Simulation summary

HSE predicts that In<sub>3</sub>Mg<sub>2</sub>S<sub>6</sub> (P1) has a theoretical smallest direct gap of 3.24 eV, a theoretical band gap with SOC of 3.09 eV, a density of 3.33 g/cm³ and an energy above the lowest-energy combination of other phases of 47 meV atom⁻¹.
HSE predicts that Ga<sub>2</sub>InTe<sub>3</sub> (C2/m) has a theoretical smallest direct gap of 1.86 eV.
HSE predicts that Sn<sub>2</sub>Rb<sub>2</sub>O<sub>3</sub> (R-3m) has a theoretical smallest direct gap of 1.75 eV and a theoretical band gap with SOC of 1.66 eV.
HSE gives GeSi<sub>8</sub> (P2<sub>1</sub>) a theoretical smallest direct gap of 1.93 eV and a theoretical band gap with SOC of 1.63 eV.
HSE gives Mo<sub>2</sub>SnF<sub>8</sub> (P-1) a theoretical smallest direct gap of 3.96 eV.
HSE gives Pr<sub>2</sub>Si<sub>2</sub>O<sub>7</sub> (P-1) (remark: 4f levels left out) a theoretical smallest direct gap of 6.43 eV.
HSE gives Sr3ZrGe2O9 (P-3m1) a theoretical smallest direct gap of 4.61 eV.
HSE predicts that Mg4TeSe3 (Pmn21) has a theoretical smallest direct gap of 2.61 eV and a theoretical band gap with SOC of 2.52 eV.